non-crystalline Si2N2O with functional groups at areal densities of 1.7 nm⁻² (NH2), 3.4 nm⁻² (OH) and 3.4 nm⁻² (NH), etch step (*NH)2(*O)SiF + HF(g) + H2O(g) → (*NH)2SiF2 + *OH + H2O(g) (HF breaking the Si-O back bond, with H2O as the proton's relay), Si–F = 1.59 Å, Si–O = 1.64 Å and Si–N = 1.69/1.71 Å at the reacting Si before scission of its 1.64 Å bond, 1.18 nm² supercell / transition-state theory on HSE06-D3(BJ)//r2SCAN+rVV10 (remark: r2SCAN+rVV10 missed its lab check on barriers; a lower path may exist; a proton is already shared or passed in the adsorbed state; its edge-sharing tetrahedra may be unusually reactive; one patch of a glass that a learned potential made; one site of one small amorphous model; the surface is metastable, as it has a lower form) / log10(k/s⁻¹) for barrier crossing from the adsorbed state at 25 °C: -28.8 / log10(k/s⁻¹) for barrier crossing from the adsorbed state at 250 °C: -11.2 / log10(k/s⁻¹) for barrier crossing from the adsorbed state at 600 °C: -1.9
RP Ba5Ti4O13, stress-free, space group Fmm2, the ideal Ruddlesden-Popper cell's axes a ≤ b / GGA-PBEsol / lattice parameter along the a axis: 4.001 angstrom / unit-cell edge length b: 4.001 angstrom / cell length c: 36.901 angstrom / V_cell/Z: 295.33 Å3
amorphous In-Zn oxide (In:Zn = 2:1), O atom (bonded to 3 In and 1 Zn; 2.77 Å from the defect) at an O vacancy (charge +2; the missing O was bonded to 4 In; nearest metals In at 2.4 Å, In at 2.5 Å, In at 2.5 Å, In at 2.7 Å and Zn at 3.5 Å) / HSE06 on r2SCAN geometries (remark: such values missed their lab check; a learned potential made the glass) / ¹⁷O QCC (C_Q): -3.39 MHz
N vacancy near the interface of Si3N4 on the polar faces of GaN, interface 1 (Si3N4 on Ga-polar GaN(0001)), 3.9 Å into the GaN / HSE (remark: one site in one model; this method missed its lab check) / energy of the +3/+1 transition level relative to the valence-band edge of GaN: 0.47 eV / energy of the +1/0 transition level relative to the valence-band edge of GaN: 2.82 eV / energy of the 0/-1 transition level relative to the valence-band edge of GaN: 3.10 eV
diamond(100)-(2×1), with one H on each dimer atom, after adsorbing 1.0 O per nm², reaction O(g) → O(surface), 1.01 nm^2 surface supercell / r2SCAN+rVV10 (remark: this method missed its lab check on metals; a rebuilt layer, which a real surface needn't reach) / mean differential reaction energy over the range from zero to this coverage: -4.59 eV
amorphous In-Zn oxide (In:Zn = 1:3), O atom (bonded to 4 Zn; 3.57 Å from the defect) at an O vacancy (charge +2; the missing O was bonded to 1 In and 2 Zn; nearest metals Zn at 2.2 Å, In at 2.2 Å, Zn at 2.2 Å, Zn at 2.5 Å and Zn at 2.8 Å) / r²SCAN (remark: not checked against measurements; a learned potential made the glass; without the cell's charged background, about 0.2 eV higher per unit of positive charge; with the core hole its sign may differ) / initial-state ΔBE(O 1s) vs. the O mean in the defect-free film: -0.01 eV / initial-state oxygen 1s core-electron binding energy minus that of the same atom without the defect: -0.19 eV
one fluorine atom introduced into the amorphous W36Si14N50 structure, in one cell, at the highest saddle of the easiest endless path, with nearby atoms Si 1.92, W 2.13, N 2.16 Å away, without zero-point energy / PBEsol on rescaled r2SCAN geometries (remark: not checked against measurements; a cell of the glass isn't fully settled; the settled glass's own saddles weren't calculated, which makes the barrier unsure; for H in metallic glasses such barriers are mostly above the measured ones; a learned potential made the glass) / permeability activation energy E_Φ per atom referenced to F2(g): -0.96 eV / diffusion energy barrier: 2.71 eV
Mg substituting for Cu at the coincidence interface of Al-terminated θ-CuAl2(001) with two sheets of graphene, one solute atom in 1.08 nm², cells matched 3:20 at the surfaces, in-plane twist 15°, graphene strains 3.5% and -0.4% / RPBE+D4 (remark: the same calculation in r2SCAN missed its lab check; an idealized interface, with no sites tried inside the graphene; its dispersion energy is unsure; its electronic state is unsure; a lower, rearranged form isn't counted; may depend strongly on the coverage; a lower, rearranged form on a fracture surface isn't counted) / Rice-Wang strengthening energy per solute atom (negative if embrittling) with the solute on the graphene fracture surface: 0.70 eV
wurtzite aluminum nitride, germanium–zinc defect pair (GeAl–ZnAl), charge -1, spin 1/2, about C1 symmetry, nucleus: N with 3 Al at 1.86 to 1.88 Å and 1 Ge at 1.99 Å, 1.99 Å from the atom with the most spin / DD-PBE0 on HSE06 geometries (remark: this charge is never the stable one) / ¹⁴N Fermi contact hyperfine constant: 74.7 MHz / axial part b of the ¹⁴N hyperfine interaction (A∥ = a_iso + 2b): 6.33 MHz / C_Q(¹⁴N): 1.28 MHz / integrated spin magnetization in the atom's Voronoi volume: 0.145 electrons
a-In-Ga-O (cation ratio In:Ga = 1:5), Ga atom (bonded to 5 O; 3.54 Å from the defect) at an O vacancy (charge +2; the missing O was bonded to 1 In and 2 Ga; nearest metals Ga at 2.1 Å, In at 2.3 Å, Ga at 3.1 Å, Ga at 3.5 Å and In at 3.6 Å) / HSE06 on r2SCAN geometries (remark: such values missed their lab check; a learned potential made the glass) / NQCC C_Q for Ga-71: 18.3 MHz
N on O's site with added F near the interface of amorphous Al2O3 on amorphous InGaZnO4, 0.2 Å into the amorphous InGaZnO4 from interface 1 / TASK (remark: one site in one model; one charge is only metastable; the glass itself may hold the carrier; includes a wider rearrangement of the stack; an unsure charge correction; its depth differs with its charge; the same calculation in HSE06 missed its lab check) / Fermi level above the amorphous InGaZnO4 VBM at which charge states +6 and +4 have equal formation energy: -0.24 eV
Zn2SnO4 (P4122) with Ce on 6.25% of the Sn sites (7.7×10²⁰ cm⁻³), periodic array of neutral dopants, at the undoped r2SCAN lattice, no spin-orbit coupling / TASK on r2SCAN geometries (remark: not checked against measurements) / mean energy of the Ce f level in the conduction band (above the valence band edge): 3.15 eV / bottom of the Ce f level in the conduction band (above the valence band edge): 3.04 eV / top of the Ce f level in the conduction band (above the valence band edge): 3.24 eV / filling of the Ce f level in the conduction band: 0.0 % / share on Ce of the Ce f level in the conduction band: 91 %